Simulation summary

formula, symmetry, case, method, remark, on-site force constant of H (softest direction) [eV/Å²], on-site force constant of H (intermediate direction) [eV/Å²], on-site force constant of H (stiffest direction) [eV/Å²]
wurtzite InN, P63mc, "point defect H_N, charge state +2", PBEsol, "the host's gap nearly or wholly closes in this functional; rough, as an atom is too loosely held to be harmonic", 1.1, 1.1, 1.2
4H-SiC, P63mc, "point defect H_i, polytype 4H, total charge Q = +1", r2SCAN, "rough, as an atom is too loosely held to be harmonic", 0.9, 4.9, 25.1
monoclinic ZrO2, P21/c, "point defect H_i, charge state +1", HSE06, -, 2.1, 2.9, 45.7